Calculated properties

Q: What does r2SCAN give for monoclinic Na$_{3}$FeSe$_{3}$ (No. 14)?
A: The critical temperature for antiferromagnetic order is 30 K and the minimum magnon velocity v$_{min}$ is 2.5 km s⁻¹.

Task: estimate the r²SCAN+rVV10 with HSE06 band edges result for the InP(100)/PbS(100) interface (remark: this method missed its lab check).
Answer: ΔE$_{c}$ (InP relative to PbS) 0.83 eV

Task: estimate the r2SCAN result for trigonal CsRb$_{3}$Na$_{8}$ (No. 156).
Answer: electron population outside the atomic regions per formula unit 0.51

Task: estimate the r²SCAN with HSE06 band edges result for Ta on Li's site in Li5TaO5 (C2/m) (site 4i at 0.29 0 0.15, in the growth that favours it most) (remark: further charges may be stable).
Answer: formation energy at the VBM for charge state +1 -0.42 eV

Q: What does r2SCAN give for hexagonal Ti$_{3}$Pt$_{2}$Ga$_{3}$ (No. 189)?
A: The electric field gradient V$_{zz}$ at Pt is 6.04 ×10²¹ V/m² and the Pt quadrupolar asymmetry parameter η$_{Q}$ is 0.12.

Task: estimate the r²SCAN+U result for monoclinic ZnNiP$_{4}$O$_{12}$ (No. 15) (absolute temperature 300 K).
Answer: four-phonon percentage of the total scattering rate of heat-carrying phonons 12 and coherence contribution to lattice thermal conductivity in percent 17

Q: What does r²SCAN+rVV10 give for I4/m Ti5Te4(110) on I41md TaP(001) (remark: the work of separation and contact potential missed their lab checks)?
A: The interfacial work of separation is 0.77 J/m² and the work function difference (Ti$_{5}$Te$_{4}$ minus TaP) is -0.60 eV.

Q: What does r2SCAN give for the 189Os Mössbauer spectrum of tetragonal LuNiOsSi$_{2}$ (No. 119)?
A: The osmium isomer shift δ$_{IS}$ (rel. to Ir-189 source) is -0.19 mm/s, the nuclear quadrupole coupling constant of osmium is -5.05 mm/s, the electric field gradient V$_{zz}$ at Os is -7.09 ×10²¹ V/m² and the Os quadrupolar asymmetry parameter η$_{Q}$ is 0.00.

Task: estimate the r2SCAN result for La3MgPt2AuIn2 (Amm2).
Answer: electric field gradient V$_{zz}$ at Pt 36.4 ×10²¹ V/m² and Pt quadrupolar asymmetry parameter η$_{Q}$ 0.20

Q: What does r²SCAN+SOC give for tetragonal MnFe$_{2}$PtN (No. 123)?
A: The orbital moment per Mn atom (M ∥ c) is 0.032 μ_B, the orbital moment per Fe atom (M ∥ c) is 0.068 μ_B, the orbital magnetic moment of manganese with spins along the a axis is 0.022 μ_B and the orbital magnetic moment of iron with spins along the a axis is 0.081 μ_B.

Q: What does r2SCAN give for triclinic platinum pyrophosphate (No. 2)?
A: The polaron-renormalised hole mass is 4.0 m0.

Task: estimate the HSE06+SOC result for monoclinic La$_{2}$BiO$_{5}$ (No. 14).
Answer: intrinsic thermopower at 600 K -6 uV/K

Task: estimate the r²SCAN+SOC result for tetragonal Y$_{2}$TiMnSi$_{2}$ (No. 115).
Answer: magnetocrystalline anisotropy coefficient 0.23 MJ/m³, magnetic anisotropy energy (MAE) 0.17 meV per magnetic atom and spin magnetization 0.09 T

Q: What does HSE06 give for the H interstitial in tetragonal ordered Ge$_{0.25}$Si$_{0.75}$ (No. 115)?
A: The (+/−) thermodynamic transition level above the valence band edge is 0.57 eV and the (+/−) thermodynamic transition level below the conduction band edge is 0.36 eV.

Q: What does GW (G0W0@r²SCAN) give for orthorhombic YCuO$_{3}$ (No. 57)?
A: The calculated bandgap is 2.30 eV.

Task: estimate the r²SCAN+rVV10 result for Bi$_{2}$Se$_{3}$(0001) grown on Si(111).
Answer: interfacial work of separation 1.30 J/m² and interface dipole potential step ΔV 0.95 eV

Task: estimate the HSE06 result for the C interstitial in glassy Ge$_{0.3333}$O$_{0.6667}$ (site-averaged) (remark: this method missed its lab check; a learned potential made the glass; only 3 of 6 sites gave a value).
Answer: ε$_{vert}$(-1→0) − E$_{VBM}$ 2.65 eV, unrelaxed charge transition level, energy below E$_{CBM}$, -1 → 0 in the -1 geometry 2.51 eV, ε$_{vert}$(-2→-1) − E$_{VBM}$ 2.90 eV and unrelaxed charge transition level, energy below E$_{CBM}$, -2 → -1 in the -2 geometry 2.27 eV

Q: What does r2SCAN give for orthorhombic Ce$_{2}$NHCl$_{2}$ (No. 72)?
A: The occupation n_5d per Ce atom is 1.4, the Ce 5d-band center vs. VBM (occupied states) is -4.15 eV, the occupation n_4f per Ce atom is 1.2, the Ce 4f-band center vs. VBM (occupied states) is -0.46 eV, the occupation n_2p per N atom is 3.8 and the N 2p-band center vs. VBM (occupied states) is -2.98 eV.

Task: estimate the r²SCAN+U result for orthorhombic CsNiIrF$_{6}$ (No. 74).
Answer: electric field gradient V$_{zz}$ at Ir 11.9 ×10²¹ V/m², Ir quadrupolar asymmetry parameter η$_{Q}$ 0.04, magnitude of the Ir quadrupole coupling constant 236 MHz and highest Ir NQR frequency 118 MHz

Q: What does r²SCAN+SOC give for Al2CrO5 (C2/c)?
A: The Cr orbital moment for magnetization along [0.63 0 1] is -0.033 μ_B and the Cr orbital moment for magnetization along [−0.93 0 1] is -0.021 μ_B.

Task: estimate the r2SCAN result for hexagonal SrPd$_{3}$AgAu (No. 187).
Answer: magnitude of the Au quadrupole coupling constant 331 MHz and highest Au NQR frequency 165 MHz

Task: estimate the r2SCAN result for rhombohedral Ta$_{2}$PtAl$_{3}$ (No. 166).
Answer: electric field gradient V$_{zz}$ at Pt 7.34 ×10²¹ V/m² and Pt quadrupolar asymmetry parameter η$_{Q}$ 0.00

Task: estimate the r²SCAN+rVV10 result for the 193Ir Mössbauer spectrum of monoclinic C$_{7}$H$_{19}$Cl$_{2}$IrOP$_{2}$ (No. 7).
Answer: iridium quadrupole splitting Δ -4.07 mm/s, electric field gradient V$_{zz}$ at Ir -25.8 ×10²¹ V/m² and Ir quadrupolar asymmetry parameter η$_{Q}$ 0.35

Task: estimate the r²SCAN+SOC result for tetragonal V$_{2}$Pd$_{9}$Cu (No. 123).
Answer: orbital moment per V atom (M ∥ c) 0.007 μ_B and orbital magnetic moment of vanadium with spins along the a axis 0.013 μ_B